Relaxed structures from a DFT study of an O vacancy near the interface of HfO2 on GaN(0001)

They can include metastable forms and reference structures, such as a clean host or a free molecule. Learned potentials proposed many of the starting structures, and made any amorphous part.

A periodic cell (Ga75H4Hf36N75O72, charge -2), relaxed in r2SCAN:
262
Lattice="11.4785 0 0 -0.4415 11.47 0 0.3635 -0.1144 23.3649" pbc="T T T"
N 6.715 0.387 0.079
N 8.963 2.578 0.054
N 5.798 3.311 0.08
N 11.022 4.712 0.102
N 1.84 7.035 0.132
N 10.258 7.866 0.092
N 0.984 10.253 0.106
N 0.558 1.569 0.162
N 2.593 3.939 0.188
N 4.924 6.33 0.226
N 7.011 8.592 0.227
N 4.13 9.293 0.162
N 8.039 5.607 0.255
N 9.324 10.9 0.335
N 3.669 0.938 0.369
Ga 4.403 4.522 0.735
Ga 0.567 8.419 0.684
Ga 8.806 9.047 0.729
Ga 2.787 10.561 0.749
Ga 8.478 0.822 0.764
Ga 10.737 2.909 0.779
Ga 7.562 3.762 0.752
Ga 1.302 5.272 0.767
Ga 9.863 6.089 0.79
Ga 5.847 10.018 0.775
Ga 5.399 1.577 0.88
Ga 2.246 2.17 0.887
Ga 6.654 6.848 0.945
Ga 3.548 7.546 0.903
Ga -0.348 11.367 0.984
N 8.47 0.742 2.747
N 7.585 3.792 2.745
N 4.456 4.536 2.745
N 0.516 8.375 2.707
N 8.89 9.117 2.74
N 5.38 1.512 2.816
N 2.266 2.224 2.835
N 10.683 2.987 2.77
N 1.366 5.302 2.759
N 9.79 6.078 2.761
N 3.581 7.596 2.833
N 5.817 9.947 2.772
N 2.73 10.639 2.755
N 6.685 6.829 2.873
N -0.374 11.399 2.885
Ga 6.713 0.236 3.411
Ga 3.608 0.951 3.405
Ga 8.909 2.514 3.395
Ga 5.811 3.306 3.395
Ga 2.699 4.033 3.392
Ga 11.095 4.783 3.396
Ga 8.035 5.564 3.422
Ga 4.904 6.306 3.419
Ga 1.797 7.085 3.4
Ga 10.229 7.871 3.376
Ga 7.13 8.644 3.4
Ga 4.062 9.395 3.399
Ga 0.981 10.118 3.42
Ga 9.309 10.893 3.409
Ga 0.502 1.732 3.457
N 6.705 0.216 5.367
N 3.603 0.968 5.364
N 0.495 1.743 5.405
N 8.904 2.507 5.372
N 5.812 3.287 5.358
N 2.705 4.043 5.364
N 11.094 4.798 5.373
N 8.022 5.57 5.386
N 4.913 6.333 5.38
N 1.812 7.093 5.372
N 10.218 7.863 5.359
N 7.132 8.632 5.373
N 4.048 9.385 5.366
N 0.952 10.139 5.383
N 9.326 10.908 5.371
Ga 8.463 0.719 6.011
Ga 5.376 1.49 5.967
Ga 2.276 2.25 5.981
Ga 10.659 3.027 6.034
Ga 7.58 3.785 5.999
Ga 4.476 4.551 5.988
Ga 1.377 5.311 6.01
Ga 9.785 6.084 6.017
Ga 6.683 6.85 6.002
Ga 3.584 7.607 5.997
Ga 0.492 8.361 6.022
Ga 8.893 9.13 6.022
Ga 5.81 9.902 6.001
Ga 2.722 10.652 5.996
Ga 11.093 11.419 5.999
N 5.383 1.479 7.913
N 2.275 2.254 7.931
N 4.484 4.554 7.937
N 2.711 10.657 7.946
N 11.531 -0.032 7.957
N 8.464 0.709 7.97
N 10.666 3.036 8.013
N 7.583 3.784 7.956
N 1.376 5.316 7.984
N 9.776 6.086 7.988
N 6.675 6.858 7.974
N 3.575 7.61 7.966
N 0.48 8.365 7.987
N 8.892 9.14 7.989
N 5.8 9.899 7.955
Ga 3.615 0.982 8.533
Ga 5.803 3.261 8.541
Ga 6.69 0.203 8.593
Ga 0.526 1.737 8.6
Ga 8.888 2.489 8.592
Ga 2.725 4.033 8.556
Ga 8.001 5.579 8.597
Ga 4.901 6.338 8.598
Ga 1.815 7.104 8.618
Ga 7.123 8.649 8.637
Ga 4.041 9.393 8.599
Ga 0.935 10.165 8.571
Ga 11.094 4.834 8.66
Ga 10.19 7.864 8.664
Ga 9.347 10.915 8.651
N 6.696 0.195 10.54
N 3.636 0.988 10.453
N 5.806 3.248 10.47
N 2.759 4.022 10.494
N 0.924 10.181 10.506
N 0.552 1.752 10.572
N 8.884 2.47 10.559
N 7.973 5.574 10.551
N 4.87 6.344 10.565
N 1.791 7.105 10.601
N 10.174 7.863 10.63
N 7.109 8.673 10.59
N 4.026 9.405 10.554
N 9.364 10.925 10.62
N 11.101 4.85 10.681
Ga 2.363 2.245 11.125
Ga 10.661 3.018 11.089
Ga 7.543 3.767 11.074
Ga 4.517 4.519 11.146
Ga 6.658 6.889 11.143
Ga 0.46 8.434 11.142
Ga 2.698 10.703 11.091
Ga 8.432 0.665 11.203
Ga 5.384 1.482 11.16
Ga 1.474 5.266 11.176
Ga 3.559 7.647 11.202
Ga 11.57 -0.033 11.266
Ga 9.686 6.105 11.346
Ga 5.764 9.935 11.28
Ga 8.867 9.15 11.361
O 10.569 2.804 12.935
O 7.527 3.668 12.94
H 8.839 9.235 12.911
O 2.488 11.006 12.868
O 5.341 1.29 12.958
O 2.502 2.326 13
O 4.821 4.251 12.966
O 2.119 5.283 12.965
O 6.406 6.923 12.978
O 0.61 8.622 13.011
O 0.313 0.081 13.128
O 8.285 0.621 13.125
O 9.202 6.207 13.123
O 3.38 7.888 13.077
O 5.632 9.94 13.135
Hf 1.54 7.044 13.911
Hf 0.687 1.952 13.979
Hf 8.812 2.462 13.976
Hf 6.496 5.134 14.075
Hf 3.885 0.846 14.158
Hf 5.123 8.062 14.191
Hf 3.424 4.387 14.426
Hf 1.204 10.202 14.355
O 4.743 6.083 14.623
O 11.437 5.99 14.678
Hf 6.856 11.092 14.67
O 6.798 9.002 14.99
O 1.502 3.468 15.103
O 8.933 4.11 15.119
Hf 9.439 6.174 15.071
O 1.84 0.824 15.162
O 3.052 10.481 15.174
O 10.443 1.83 15.353
O 2.437 5.949 15.446
O 5.541 0.422 15.53
O 3.954 2.538 15.47
O 1.46 8.304 15.486
O 7.73 1.715 15.569
O 7.435 6.324 15.587
O 5.961 4.116 15.725
O 11.292 10.158 15.806
O 8.515 10.712 15.866
O 4.269 8.421 16.108
Hf 0.714 4.926 16.325
O 9.667 7.921 16.285
Hf 10.674 0.183 16.667
Hf 5.936 2.255 16.726
Hf 7.802 8.843 16.683
O 10.061 5.232 16.902
Hf 4.181 10.438 16.855
Hf 9.336 3.163 17.006
Hf 2.958 7.205 17.029
Hf 2.447 2.184 17.052
O 6.215 10.208 17.118
Hf -0.003 8.617 17.229
O 2.41 4.31 17.345
O 4.538 5.844 17.276
O 11.48 3.418 17.436
Hf 6.535 5.496 17.393
O 0.763 6.599 17.489
O 0.822 1.055 17.561
O 7.467 3.533 17.593
O 3.566 0.568 17.661
O 6.786 7.518 17.874
O 1.987 8.95 17.907
O 9.759 1.429 18.049
O 4.437 2.914 18.129
O 10.53 10.218 18.194
O 6.085 0.942 18.331
O 8.098 9.575 18.701
O 8.474 5.971 18.833
O 4.362 9.897 18.829
Hf 3.666 4.783 18.875
Hf 10.428 5.768 18.866
Hf 11.56 2.256 19.15
O 3.226 6.921 19.105
O 10.659 7.761 19.119
O 2.183 2.474 19.213
Hf 6.294 10.615 19.18
O 5.814 5.011 19.251
O 10.069 3.765 19.462
Hf 4.24 1.266 19.629
Hf 7.725 7.637 19.748
Hf 2.819 8.969 19.77
Hf 9.587 10.506 19.954
O 1.82 5.046 20.126
O 11.332 0.627 20.346
O 8.305 0.171 20.434
O 6.19 8.87 20.408
O 2.333 10.816 20.394
O 5.595 2.535 20.628
O 5.656 0.111 20.749
O 1.353 7.958 20.901
O 9.004 8.712 20.929
O 4.013 4.535 21.019
O 10.274 5.882 21.03
Hf 6.095 4.489 21.118
O 0.23 3.007 21.173
O 7.95 3.441 21.237
O 6.929 6.478 21.249
Hf 10.865 7.895 21.297
O 11.101 9.935 21.278
O 2.946 1.616 21.39
Hf 2.782 6.526 21.387
Hf 7.055 1.387 21.497
Hf 2.2 3.513 21.478
Hf 1.41 0.037 21.626
Hf 9.968 3.929 21.57
Hf 5.547 7.911 22.017
H 8.25 5.746 22.638
H 3.992 0.946 22.716
H 9.812 10.771 22.691

A periodic cell (Ga75H4Hf36N75O72, charge -1, net moment 1 μB), relaxed in r2SCAN:
262
Lattice="11.4785 0 0 -0.4415 11.47 0 0.3635 -0.1144 23.3649" pbc="T T T"
N 6.71 0.395 0.081
N 8.962 2.583 0.061
N 5.795 3.329 0.072
N 11 4.712 0.113
N 1.826 7.034 0.141
N 10.242 7.868 0.09
N 0.977 10.253 0.104
N 0.552 1.568 0.167
N 2.588 3.932 0.18
N 4.9 6.347 0.195
N 6.982 8.604 0.21
N 4.127 9.314 0.164
N 8.021 5.617 0.259
N 9.313 10.903 0.33
N 3.666 0.944 0.374
Ga 4.391 4.53 0.726
Ga 0.552 8.422 0.692
Ga 8.795 9.053 0.722
Ga 8.475 0.829 0.769
Ga 10.734 2.907 0.795
Ga 7.559 3.766 0.758
Ga 1.29 5.263 0.759
Ga 9.85 6.093 0.799
Ga 5.833 10.046 0.804
Ga 2.776 10.571 0.758
Ga 5.391 1.594 0.877
Ga 2.239 2.169 0.893
Ga 6.637 6.846 0.946
Ga 3.531 7.564 0.897
Ga -0.357 11.369 0.985
N 8.463 0.746 2.747
N 7.578 3.797 2.745
N 4.449 4.545 2.734
N 0.505 8.379 2.707
N 8.875 9.119 2.729
N 5.374 1.519 2.812
N 2.259 2.228 2.838
N 10.676 2.99 2.777
N 1.358 5.304 2.753
N 9.78 6.083 2.764
N 3.573 7.604 2.826
N 5.81 9.954 2.779
N 2.721 10.644 2.757
N 6.671 6.835 2.862
N -0.384 11.4 2.885
Ga 6.707 0.248 3.417
Ga 3.603 0.957 3.407
Ga 8.902 2.519 3.4
Ga 5.801 3.314 3.395
Ga 2.691 4.038 3.39
Ga 11.089 4.788 3.399
Ga 8.025 5.568 3.423
Ga 4.89 6.312 3.421
Ga 1.788 7.087 3.396
Ga 10.218 7.877 3.376
Ga 7.121 8.648 3.405
Ga 4.051 9.399 3.404
Ga 0.972 10.122 3.424
Ga 9.3 10.895 3.409
Ga 0.495 1.733 3.462
N 6.7 0.221 5.367
N 3.598 0.972 5.363
N 0.49 1.746 5.406
N 8.897 2.512 5.372
N 5.806 3.293 5.355
N 2.7 4.048 5.361
N 11.088 4.803 5.373
N 8.013 5.576 5.382
N 4.907 6.338 5.377
N 1.806 7.097 5.367
N 10.21 7.869 5.356
N 7.126 8.635 5.37
N 4.042 9.39 5.365
N 0.946 10.143 5.383
N 9.319 10.911 5.369
Ga 8.458 0.724 6.012
Ga 5.37 1.495 5.968
Ga 2.271 2.255 5.98
Ga 10.654 3.031 6.035
Ga 7.574 3.79 5.998
Ga 4.47 4.556 5.987
Ga 1.372 5.315 6.008
Ga 9.778 6.09 6.015
Ga 6.676 6.854 6.005
Ga 3.576 7.611 5.998
Ga 0.486 8.365 6.021
Ga 8.887 9.134 6.023
Ga 5.804 9.906 6.002
Ga 2.716 10.658 5.998
Ga 11.087 11.422 6
N 5.38 1.483 7.912
N 2.272 2.258 7.929
N 4.482 4.559 7.935
N 2.708 10.662 7.946
N 11.527 -0.029 7.957
N 8.462 0.713 7.969
N 10.664 3.039 8.012
N 7.581 3.788 7.953
N 1.373 5.321 7.981
N 9.771 6.09 7.984
N 6.672 6.862 7.973
N 3.571 7.614 7.964
N 0.476 8.368 7.984
N 8.889 9.144 7.988
N 5.797 9.902 7.953
Ga 3.612 0.987 8.533
Ga 5.801 3.265 8.538
Ga 6.687 0.207 8.591
Ga 0.524 1.74 8.6
Ga 8.885 2.493 8.591
Ga 2.722 4.037 8.553
Ga 7.998 5.582 8.595
Ga 4.898 6.343 8.596
Ga 1.811 7.108 8.616
Ga 7.12 8.653 8.637
Ga 4.038 9.397 8.598
Ga 0.931 10.169 8.571
Ga 11.089 4.838 8.655
Ga 10.187 7.868 8.662
Ga 9.344 10.918 8.65
N 6.695 0.198 10.537
N 3.635 0.994 10.454
N 5.807 3.251 10.465
N 2.757 4.027 10.491
N 7.972 5.578 10.549
N 0.923 10.184 10.506
N 0.553 1.756 10.573
N 8.884 2.474 10.559
N 4.869 6.348 10.563
N 1.789 7.109 10.599
N 10.174 7.867 10.628
N 7.108 8.676 10.589
N 4.024 9.409 10.553
N 9.365 10.928 10.618
N 11.098 4.853 10.674
Ga 2.363 2.252 11.126
Ga 10.662 3.021 11.086
Ga 7.542 3.771 11.072
Ga 4.518 4.523 11.136
Ga 6.657 6.892 11.141
Ga 0.459 8.438 11.142
Ga 2.697 10.707 11.087
Ga 8.432 0.667 11.196
Ga 5.384 1.486 11.155
Ga 1.469 5.27 11.165
Ga 3.557 7.65 11.198
Ga 11.57 -0.03 11.265
Ga 9.686 6.109 11.339
Ga 5.763 9.939 11.277
Ga 8.866 9.153 11.36
O 10.577 2.803 12.935
O 7.527 3.67 12.939
H 8.838 9.239 12.91
O 2.49 11.015 12.865
O 5.348 1.294 12.954
O 2.507 2.348 13.006
O 4.822 4.249 12.957
O 2.101 5.279 12.961
O 6.409 6.922 12.978
O 0.614 8.621 13.014
O 0.319 0.08 13.13
O 8.291 0.619 13.12
O 9.213 6.209 13.118
O 3.381 7.883 13.076
O 5.635 9.939 13.134
Hf 1.54 7.044 13.913
Hf 0.69 1.945 13.981
Hf 8.816 2.464 13.962
Hf 6.486 5.133 14.073
Hf 3.898 0.845 14.154
Hf 5.126 8.058 14.184
Hf 3.403 4.373 14.395
Hf 1.215 10.202 14.353
O 4.737 6.073 14.619
O 11.441 5.989 14.688
Hf 6.869 11.086 14.661
O 6.803 9 14.986
O 1.504 3.451 15.128
O 8.954 4.106 15.111
Hf 9.441 6.17 15.064
O 1.854 0.819 15.159
O 3.07 10.472 15.164
O 10.452 1.825 15.356
O 2.439 5.933 15.444
O 5.555 0.419 15.528
O 3.967 2.54 15.463
O 1.474 8.297 15.494
O 7.747 1.715 15.567
O 7.439 6.326 15.588
O 5.989 4.113 15.735
O 11.31 10.153 15.812
O 8.527 10.704 15.869
O 4.279 8.412 16.11
Hf 0.714 4.926 16.332
O 9.676 7.919 16.287
Hf 10.687 0.177 16.667
Hf 5.957 2.252 16.715
Hf 7.808 8.834 16.674
Hf 4.193 10.433 16.843
O 10.048 5.234 16.909
Hf 2.468 2.19 17.043
Hf 9.347 3.148 16.986
Hf 2.971 7.19 17.017
O 6.226 10.202 17.117
Hf 0.001 8.604 17.226
O 4.551 5.834 17.28
O 2.411 4.31 17.363
Hf 6.555 5.48 17.393
O 11.468 3.434 17.461
O 0.772 6.595 17.494
O 0.837 1.072 17.562
O 7.488 3.519 17.598
O 3.571 0.553 17.658
O 6.791 7.511 17.88
O 2.001 8.941 17.918
O 9.776 1.421 18.053
O 4.442 2.901 18.119
O 10.545 10.21 18.198
O 6.09 0.937 18.334
O 8.106 9.561 18.702
O 4.378 9.88 18.826
Hf 3.689 4.777 18.872
Hf 10.423 5.744 18.874
O 8.468 5.953 18.859
O 3.247 6.915 19.108
O 10.665 7.741 19.127
Hf 11.573 2.249 19.155
O 2.213 2.472 19.233
O 5.829 4.969 19.246
Hf 6.308 10.613 19.171
O 10.091 3.753 19.502
Hf 4.243 1.248 19.61
Hf 7.721 7.632 19.74
Hf 2.845 8.959 19.75
Hf 9.598 10.497 19.951
O 1.842 5.03 20.126
O 8.308 0.157 20.434
O 11.33 0.627 20.36
O 6.204 8.89 20.438
O 2.324 10.787 20.38
O 5.581 2.525 20.634
O 5.657 0.098 20.743
O 1.375 7.929 20.916
O 9.004 8.697 20.932
O 4.046 4.622 21.048
O 10.274 5.874 21.048
Hf 6.144 4.44 21.115
O 0.268 3.006 21.194
O 7.964 3.415 21.234
O 6.871 6.473 21.233
Hf 10.861 7.886 21.294
O 11.112 9.919 21.265
O 2.959 1.586 21.393
Hf 2.739 6.497 21.408
Hf 7.053 1.356 21.496
Hf 2.227 3.485 21.462
Hf 1.416 0.021 21.628
Hf 9.995 3.916 21.593
Hf 5.613 7.956 22.07
H 8.253 5.746 22.637
H 3.983 0.949 22.72
H 9.799 10.785 22.685

A periodic cell (Ga75H4Hf36N75O72, charge +2), relaxed in r2SCAN:
262
Lattice="11.4785 0 0 -0.4415 11.47 0 0.3635 -0.1144 23.3649" pbc="T T T"
N 10.254 7.877 0.026
N 6.694 0.446 0.067
N 0.567 1.669 0.142
N 8.891 2.628 0.09
N 5.71 3.458 0.092
N 4.798 6.447 0.084
N 6.985 8.649 0.122
N 4.116 9.372 0.101
N 0.965 10.297 0.103
N 2.54 4.075 0.153
N 10.932 4.746 0.19
N 7.972 5.657 0.232
N 3.621 1.04 0.287
N 1.82 7.11 0.281
N 9.31 10.968 0.261
Ga 8.823 9.095 0.643
Ga 0.497 8.488 0.729
Ga 2.769 10.648 0.732
Ga 8.454 0.867 0.793
Ga 5.354 1.683 0.827
Ga 10.686 2.951 0.833
Ga 7.483 3.826 0.793
Ga 4.332 4.633 0.765
Ga 9.797 6.147 0.814
Ga 5.813 10.095 0.782
Ga 2.224 2.267 0.904
Ga 1.194 5.32 0.862
Ga 6.606 6.892 0.911
Ga -0.364 11.458 0.945
Ga 3.543 7.695 0.959
N 8.428 0.797 2.74
N 7.532 3.857 2.749
N 4.404 4.633 2.74
N 0.463 8.446 2.715
N 8.846 9.177 2.664
N 5.784 10.009 2.739
N 2.702 10.715 2.72
N 11.505 -0.004 2.842
N 5.339 1.583 2.762
N 2.235 2.304 2.826
N 10.631 3.039 2.792
N 1.308 5.365 2.801
N 9.728 6.149 2.768
N 6.622 6.899 2.81
N 3.551 7.682 2.854
Ga 6.666 0.308 3.4
Ga 3.579 1.024 3.394
Ga 8.855 2.572 3.406
Ga 5.755 3.373 3.389
Ga 2.654 4.108 3.414
Ga 11.026 4.845 3.418
Ga 7.976 5.634 3.42
Ga 4.861 6.387 3.444
Ga 1.751 7.16 3.406
Ga 10.172 7.942 3.375
Ga 7.099 8.711 3.378
Ga 4.027 9.481 3.412
Ga 0.943 10.194 3.402
Ga 9.273 10.945 3.386
Ga 0.462 1.789 3.455
N 6.655 0.28 5.349
N 3.566 1.031 5.344
N 5.764 3.349 5.341
N 10.163 7.932 5.345
N 7.088 8.693 5.341
N 9.275 10.964 5.344
N 0.448 1.798 5.391
N 8.845 2.569 5.362
N 2.661 4.104 5.364
N 11.035 4.859 5.377
N 7.962 5.64 5.369
N 4.877 6.403 5.38
N 1.771 7.156 5.362
N 4.011 9.455 5.359
N 0.912 10.204 5.356
Ga 11.484 -0.001 5.977
Ga 8.417 0.781 5.999
Ga 5.334 1.557 5.968
Ga 2.228 2.303 5.961
Ga 10.601 3.079 6.018
Ga 7.53 3.853 5.992
Ga 4.436 4.615 5.973
Ga 1.325 5.373 5.994
Ga 9.726 6.153 6.005
Ga 6.644 6.922 6.011
Ga 3.54 7.674 5.989
Ga 0.444 8.424 5.998
Ga 8.841 9.193 6.019
Ga 5.774 9.965 5.994
Ga 2.677 10.717 5.978
N 11.474 0.001 7.93
N 5.341 1.554 7.923
N 2.217 2.293 7.905
N 7.54 3.858 7.948
N 4.446 4.62 7.909
N 2.668 10.708 7.924
N 8.416 0.777 7.96
N 10.596 3.077 7.989
N 1.326 5.363 7.963
N 9.719 6.151 7.968
N 6.64 6.926 7.98
N 3.537 7.667 7.951
N 0.434 8.412 7.956
N 8.832 9.198 7.987
N 5.763 9.96 7.951
Ga 3.563 1.031 8.5
Ga 0.453 1.774 8.546
Ga 5.767 3.352 8.532
Ga 2.69 4.075 8.491
Ga 0.889 10.206 8.531
Ga 6.653 0.266 8.577
Ga 8.82 2.556 8.6
Ga 11.025 4.876 8.598
Ga 7.961 5.642 8.608
Ga 4.867 6.395 8.572
Ga 1.772 7.155 8.577
Ga 10.145 7.925 8.64
Ga 4 9.449 8.569
Ga 9.287 10.973 8.634
Ga 7.073 8.71 8.658
N 3.576 1.026 10.433
N 2.733 4.037 10.421
N 6.656 0.273 10.541
N 0.455 1.761 10.514
N 5.775 3.376 10.473
N 4.853 6.393 10.537
N 3.989 9.455 10.534
N 0.889 10.2 10.468
N 8.798 2.549 10.597
N 11.021 4.869 10.599
N 7.949 5.647 10.577
N 1.763 7.127 10.568
N 10.137 7.928 10.605
N 7.04 8.737 10.648
N 9.291 10.981 10.607
Ga 5.335 1.594 11.034
Ga 2.25 2.272 11.007
Ga 1.384 5.264 10.998
Ga 2.639 10.732 11.038
Ga 10.605 3.05 11.051
Ga 4.451 4.603 11.127
Ga 3.543 7.677 11.137
Ga 0.432 8.454 11.118
Ga 11.516 -0.04 11.196
Ga 8.391 0.739 11.234
Ga 7.492 3.871 11.154
Ga 6.62 6.925 11.162
Ga 9.686 6.168 11.316
Ga 5.698 10.034 11.252
Ga 8.834 9.207 11.36
O 5.348 1.685 12.837
O 1.887 5.077 12.779
O 2.184 2.308 12.883
O 10.501 2.755 12.916
H 8.825 9.313 12.909
O 2.575 10.908 12.873
O 4.631 4.49 13.046
O 6.367 6.895 13.029
O 3.519 7.756 13.027
O 0.703 8.524 12.977
O 7.492 3.884 13.101
O 9.395 6.256 13.121
O -0.118 11.353 13.061
O 8.32 0.735 13.196
O 5.397 10.269 13.2
Hf 1.636 6.872 13.713
Hf 4.414 0.429 13.932
Hf 0.461 1.698 13.953
Hf 8.8 2.646 13.979
Hf 2.998 3.801 14.055
Hf 5.247 8.26 14.103
Hf 6.203 5.206 14.246
Hf 1.293 10.05 14.373
O 0.118 5.945 14.677
O 7.012 9.061 14.847
Hf 7.221 11.127 14.844
O 3.813 2.109 15.142
O 1.262 3.192 15.108
O 2.63 5.547 15.149
Hf 9.564 6.145 15.05
O 4.957 6.506 15.135
O 9.393 4.039 15.349
O 1.831 8.093 15.309
O 3.01 10.629 15.334
O 1.332 0.526 15.387
O 10.386 1.599 15.381
O 5.771 0.378 15.551
O 7.837 1.739 15.645
O 7.568 6.005 15.661
O -0.007 9.69 15.85
O 5.741 4.065 15.943
O 4.487 8.674 15.994
O 8.799 10.658 15.961
O 9.623 7.947 16.115
Hf 0.842 4.85 16.307
Hf 3.327 7.045 16.459
Hf 11.124 -0.076 16.656
Hf 7.888 8.742 16.659
Hf 2.563 1.814 16.785
Hf 6.069 2.196 16.806
Hf 4.351 10.457 16.889
Hf 9.339 2.651 16.979
O 10.688 6.014 16.959
O 2.485 3.823 17.128
O 6.455 10.236 17.087
Hf 0.174 8.077 17.214
O 1.606 6.352 17.431
Hf 6.57 5.412 17.486
O 7.547 3.348 17.596
O 11.06 3.679 17.601
O 4.398 5.92 17.747
O 3.505 0.307 17.828
O 0.931 1.239 17.771
O 6.812 7.445 17.904
O 2.249 8.677 17.863
O 9.929 1.086 18.088
O 4.324 2.554 18.144
O 10.89 9.947 18.208
O 6.129 0.827 18.353
O 8.388 5.749 18.643
O 8.317 9.419 18.631
Hf 3.632 4.325 18.758
O 4.59 9.821 18.84
Hf 10.28 5.389 18.856
O 11.018 7.33 19.097
O 5.79 4.531 19.2
Hf 6.557 10.512 19.151
Hf 11.513 2.291 19.286
O 1.789 3.438 19.497
Hf 4.356 0.884 19.72
O 9.877 3.518 19.672
Hf 2.954 8.946 19.668
Hf 7.862 7.489 19.758
Hf 9.83 10.372 19.841
O 8.445 0.076 20.401
O 11.452 0.548 20.372
O 6.559 8.89 20.466
O 2.577 10.716 20.462
O 5.833 -0.098 20.758
O 5.468 2.326 20.804
O 4.153 7.663 20.756
O 9.273 8.532 20.776
O 3.782 4.685 20.896
O 1.643 7.909 20.877
O 9.933 5.828 20.967
O 2.76 1.596 21.063
Hf 6.024 4.27 21.145
O 6.81 6.359 21.131
O 11.341 9.737 21.112
Hf 11.079 7.637 21.199
O 11.512 2.89 21.346
O 7.824 3.329 21.267
O 1.235 5.406 21.253
Hf 7.157 1.236 21.477
Hf 1.49 -0.096 21.596
Hf 1.937 3.457 21.573
Hf 9.827 3.889 21.711
Hf 2.785 6.453 21.714
Hf 5.74 8.006 22.038
H 3.962 1.058 22.639
H 8.212 5.778 22.606
H 9.735 10.928 22.612
